Task: estimate the r2SCAN+U result for orthorhombic Sr4Fe4O11 [Cmmm, orthorhombic].
Answer: shear modulus 83 GPa and Young's modulus 210 GPa

Task: estimate the r2SCAN+rVV10 result for BiSbTe3 [P21/m].
Answer: shear modulus 19 GPa and Young's modulus 46 GPa

Task: estimate the LDA result for orthorhombic U8VMo2Tc [Pmmm, orthorhombic].
Answer: shear modulus 105 GPa and Young's modulus 269 GPa

Q: What does r2SCAN+rVV10 give for monoclinic Be2PH [P21/c, monoclinic]?
A: The shear modulus is 66 GPa and the Young's modulus is 156 GPa.

Q: What does r2SCAN+rVV10 give for rhombohedral LuZn2AuTe4 [R3m, rhombohedral]?
A: The shear modulus is 19 GPa and the Young's modulus is 52 GPa.

Q: What does PBEsol give for Ti2InN MAX phase?
A: The shear modulus is 92 GPa and the Young's modulus is 230 GPa.

Task: estimate the r2SCAN result for hexagonal LuScO3 [P63cm, hexagonal].
Answer: shear modulus 77 GPa and Young's modulus 200 GPa

Q: What does r2SCAN+rVV10 give for tetragonal Be2GeS4 [I-4, tetragonal]?
A: The shear modulus is 50 GPa and the Young's modulus is 120 GPa.

Task: estimate the r2SCAN result for rhombohedral KInO2 [R-3m, rhombohedral].
Answer: shear modulus 54 GPa and Young's modulus 139 GPa

Task: estimate the r2SCAN result for rhombohedral AgZn2Al [R-3m, rhombohedral].
Answer: shear modulus 38 GPa and Young's modulus 101 GPa

Task: estimate the PBEsol result for hexagonal Cr3N [P6322, hexagonal].
Answer: shear modulus 153 GPa and Young's modulus 390 GPa

Q: What does r2SCAN+rVV10 give for tetragonal Sc3Te2Se [I4/mmm, tetragonal]?
A: The shear modulus is 25 GPa and the Young's modulus is 66 GPa.

Task: estimate the PBEsol result for W2Tc5Ge2 [P3m1].
Answer: shear modulus 91 GPa and Young's modulus 247 GPa

Task: estimate the PBEsol result for PdBi2 [Fm-3m].
Answer: shear modulus 25 GPa and Young's modulus 68 GPa

Task: estimate the r2SCAN result for tetragonal NaAgAl3Si [P4/nmm, tetragonal].
Answer: shear modulus 30 GPa and Young's modulus 77 GPa

Task: estimate the r2SCAN result for tetragonal MgZn7Pd2O10 [P-4m2, tetragonal].
Answer: shear modulus 38 GPa and Young's modulus 104 GPa

Task: estimate the r2SCAN+U result for monoclinic Tl2Ni2O7 [C2, monoclinic].
Answer: shear modulus 24 GPa and Young's modulus 63 GPa

Task: estimate the r2SCAN result for rhombohedral Ag3Au3Ge10P12 [R3m, rhombohedral].
Answer: shear modulus 42 GPa and Young's modulus 107 GPa

Q: What does r2SCAN give for rhombohedral AuGe5Te4 [R-3m, rhombohedral]?
A: The shear modulus is 8 GPa and the Young's modulus is 22 GPa.

Q: What does r2SCAN+rVV10 give for trigonal LuSi3O [P-3m1, trigonal]?
A: The shear modulus is 71 GPa and the Young's modulus is 176 GPa.

Task: estimate the r2SCAN result for hexagonal Y2AgGe3 [P-6m2, hexagonal].
Answer: shear modulus 33 GPa and Young's modulus 86 GPa

Q: What does r2SCAN+rVV10 give for tetragonal PbGe4Si3 [I-42m, tetragonal]?
A: The shear modulus is 51 GPa and the Young's modulus is 125 GPa.

Q: What does r2SCAN give for tetragonal KMn4GeAs2 [P4/mmm, tetragonal]?
A: The shear modulus is 22 GPa and the Young's modulus is 55 GPa.

Q: What does r2SCAN give for orthorhombic MgZnSb4 [F222, orthorhombic]?
A: The shear modulus is 18 GPa and the Young's modulus is 47 GPa.

Task: estimate the r2SCAN+rVV10 result for rhombohedral ZnBeS2 [R3m, rhombohedral].
Answer: shear modulus 47 GPa and Young's modulus 119 GPa

Task: estimate the r2SCAN+rVV10 result for triclinic KNaSb2Se4 [P1, triclinic].
Answer: shear modulus 7 GPa and Young's modulus 19 GPa

Task: estimate the r2SCAN+rVV10 result for monazite-type CaSO4.
Answer: shear modulus 33 GPa and Young's modulus 83 GPa
In the lab, CaSO4 (anhydrite, Cmcm) shows a shear modulus of 33.6 GPa (isotropic polycrystal average) and a Young's modulus of 87 GPa.

Q: What does r2SCAN give for tetragonal La2PdThO6 [P4/mmm, tetragonal]?
A: The shear modulus is 70 GPa and the Young's modulus is 183 GPa.

Task: estimate the r2SCAN+U result for orthorhombic AgMnVO5 [Pbam, orthorhombic].
Answer: shear modulus 53 GPa and Young's modulus 143 GPa

Q: What does r2SCAN+rVV10 give for monoclinic GaAlSe3 [Cm, monoclinic]?
A: The shear modulus is 23 GPa and the Young's modulus is 57 GPa.

Task: estimate the r2SCAN result for Li2Zn2InGaP4 [Pmm2].
Answer: shear modulus 50 GPa and Young's modulus 122 GPa

Task: estimate the r2SCAN result for cubic LiB [Fd-3m, cubic].
Answer: shear modulus 36 GPa and Young's modulus 99 GPa